Calculated properties

InGa3Te2Se2 (P3m1, no. 156) (biaxially strained by +2% in the (0001) plane) was studied in PBE+D3(BJ), where its strain-induced change in total energy equals 5.277 meV atom⁻¹ and its average in-plane stress (tensile positive) equals 1.509 GPa.
Within MACE-MPA-0+D3(BJ) (machine-learned potential), a two-dimensional crystal of Bi2Se2Te (under an in-plane biaxial strain of +1%) is found to have a strain-induced change in total energy of 1.396 meV atom⁻¹ and an average in-plane stress σ2D (+ tensile, − compressive) of 0.712 N/m.
TaTi3Si2Ge2 (Pmmm, no. 47) (biaxially strained by -4.5% in the (100) plane) was studied in PBE, where its strain-induced change in total energy equals 41.08 meV atom⁻¹ and its average in-plane stress (tensile positive) equals -9.113 GPa.
Nb2ZrO6 (Immm, no. 71) (-2.25% biaxial strain parallel to (001), zero out-of-plane strain) was studied in PBE (remark: doubtful), where its strain-induced change in total energy equals 20.38 meV atom⁻¹.
Within PET-OMat-S (machine-learned potential), NbTi3Si8 (Pmm2) (+1% uniaxial strain along [100]) is found to have a strain-induced change in total energy of 0.919 meV atom⁻¹ and a longitudinal stress in uniaxial tension (+) or compression (−) of 2.029 GPa.
SnGe2SiO8 (Imm2, no. 44) (biaxially strained by +3% in the (100) plane) was studied in rigid-ion Morse (force field), where its strain-induced change in total energy equals 18.78 meV atom⁻¹ and its average in-plane stress (tensile positive) equals 8.903 GPa.
KNaGeF6 (F-43m) (-1.5% biaxial strain in the (001) plane) was studied in PBE, where its strain-induced change in total energy equals 1.960 meV atom⁻¹ and its average in-plane stress (tensile positive) equals -1.193 GPa.
InAsO4 (P3121) (+2.4% biaxial strain in the (0001) plane) was studied in PBEsol, where its strain-induced change in total energy equals 0.765 meV atom⁻¹ and its average in-plane stress (tensile positive) equals 0.790 GPa.
InSe (I4/mcm) (-3% uniaxial strain along [001]) was studied in PBEsol, where its strain-induced change in total energy equals 5.149 meV atom⁻¹ and its longitudinal stress in uniaxial tension (+) or compression (−) equals -2.074 GPa.
CaCl2 (Fm-3m, no. 225) ([110], [001] shear strain component = +2.25%) was studied in SCAN, where its strain-induced change in total energy equals -0.329 meV atom⁻¹ and its shear stress component equals 0.137 GPa.
β-NaS (biaxially strained by -0.5% in the (0001) plane) was studied in PBEsol, where its strain-induced change in total energy equals 0.463 meV atom⁻¹ and its average in-plane stress (tensile positive) equals -0.385 GPa.
Within Stillinger-Weber (force field), Hg2ZnTe3 (Imm2, no. 44) (+3% strain applied along the [010] axis) is found to have a strain-induced change in total energy of 3.996 meV atom⁻¹ and a longitudinal stress in uniaxial tension (+) or compression (−) of 1.374 GPa.
TaNbO4 (Pmmm) (-2.4% uniaxial strain along [010]) was studied in PBEsol (remark: doubtful), where its strain-induced change in total energy equals 9.814 meV atom⁻¹.
HfSnO4 (P2/c) (-2.4% biaxial strain in the (010) plane) was studied in PBE, where its strain-induced change in total energy equals 9.356 meV atom⁻¹ and its average in-plane stress (tensile positive) equals -4.271 GPa.
Within PBE, La2SO6 (C2/c, no. 15) (biaxially strained by -0.8% in the (010) plane) is found to have a strain-induced change in total energy of 1.005 meV atom⁻¹ and an average in-plane stress (tensile positive) of -1.220 GPa.
ordered Sn0.5Si0.5O2 (Cmmm, no. 65) (-0.5% strain applied along the [100] axis) was studied in rigid-ion Morse (force field), where its strain-induced change in total energy equals 0.254 meV atom⁻¹ and its longitudinal stress in uniaxial tension (+) or compression (−) equals -1.611 GPa.
antifluorite Na2Se (Fm-3m, no. 225) (-2% strain applied along the [001] axis) was studied in LDA, where its strain-induced change in total energy equals 1.280 meV atom⁻¹ and its longitudinal stress in uniaxial tension (+) or compression (−) equals -0.829 GPa.
ordered InAs0.5Sb0.5 (P-4m2, no. 115) (-2.25% biaxial strain parallel to (100), zero out-of-plane strain) was studied in PET-OMAD-S+D3(BJ) (machine-learned potential), where its strain-induced change in total energy equals 12.34 meV atom⁻¹ and its average in-plane stress (tensile positive) equals -3.022 GPa.
α-PbO (biaxially strained by -1.5% in the (001) plane) was studied in LDA, where its strain-induced change in total energy equals 3.865 meV atom⁻¹ and its average in-plane stress (tensile positive) equals -2.239 GPa.
Within MACE-MPA-0 (machine-learned potential), NaNbN2 (R-3m, no. 166) (+2% uniaxial deformation along [1-100], cell otherwise fixed) is found to have a strain-induced change in total energy of 4.795 meV atom⁻¹ and a longitudinal stress in uniaxial tension (+) or compression (−) of 6.085 GPa.
Cd5HgS2Se4 (P3m1, no. 156) (biaxially strained by +2.4% in the (0001) plane) was studied in Stillinger-Weber (force field), where its strain-induced change in total energy equals 10.98 meV atom⁻¹ and its average in-plane stress (tensile positive) equals 2.655 GPa.
KBSi2O6 (P212121) (-1.5% uniaxial strain along [001]) was studied in PBEsol, where its strain-induced change in total energy equals 1.187 meV atom⁻¹ and its longitudinal stress in uniaxial tension (+) or compression (−) equals -2.024 GPa.
ordered Ta0.5Nb0.5C (Cm, no. 8) (-4.5% uniaxial deformation along [100], cell otherwise fixed) was studied in PET-MAD-S 1.6 (machine-learned potential), where its strain-induced change in total energy equals 27.63 meV atom⁻¹ and its longitudinal stress in uniaxial tension (+) or compression (−) equals -18.81 GPa.
Within PBEsol, thortveitite-type Mg2As2O7 (C2/m) (+1.6% uniaxial strain along [100]) is found to have a strain-induced change in total energy of 0.770 meV atom⁻¹ and a longitudinal stress in uniaxial tension (+) or compression (−) of 1.503 GPa.
Within PET-MAD-S 1.6 (machine-learned potential), Ba3Si6N2O12 (P-3, no. 147) (+2% uniaxial deformation along [1-100], cell otherwise fixed) is found to have a strain-induced change in total energy of 2.719 meV atom⁻¹ and a longitudinal stress in uniaxial tension (+) or compression (−) of 3.097 GPa.
A sheet of SnO (+2.4% uniaxial strain in its plane, at right angles to a shortest lattice vector, other dimensions held) was studied in PET-OMat-S (machine-learned potential), where its strain-induced change in total energy equals 2.375 meV atom⁻¹ and its uniaxial membrane stress (negative in compression) equals 0.853 N/m.
PtPd2NiSi4 (Pm, no. 6) (biaxially strained by -1% in the (010) plane) was studied in SevenNet-0 (machine-learned potential), where its strain-induced change in total energy equals 0.620 meV atom⁻¹ and its average in-plane stress (tensile positive) equals -0.692 GPa.
A sheet of WSSe (-0.75% biaxial strain in its plane) was studied in Stillinger-Weber (force field), where its strain-induced change in total energy equals 1.588 meV atom⁻¹ and its average in-plane stress σ2D (+ tensile, − compressive) equals -1.166 N/m.
wurtzite InSb (-1.5% strain applied along the [1-100] axis) was studied in r2SCAN, where its strain-induced change in total energy equals 1.514 meV atom⁻¹ and its longitudinal stress in uniaxial tension (+) or compression (−) equals -0.908 GPa.
BaSrIrO4 (I4mm, no. 107) ([100], [001] shear strain component = +3%) was studied in PET-OMAD-S (machine-learned potential), where its strain-induced change in total energy equals 1.947 meV atom⁻¹ and its shear stress component equals 1.490 GPa.
A two-dimensional crystal of GeS (under an in-plane biaxial strain of +1%) was studied in PBEsol, where its strain-induced change in total energy equals 1.539 meV atom⁻¹ and its average in-plane stress σ2D (+ tensile, − compressive) equals 0.638 N/m.
Mo6C5 (C2/m, no. 12) (biaxially strained by +1.6% in the (001) plane) was studied in PET-MAD-S 1.6 (machine-learned potential), where its strain-induced change in total energy equals 6.707 meV atom⁻¹ and its average in-plane stress (tensile positive) equals 5.774 GPa.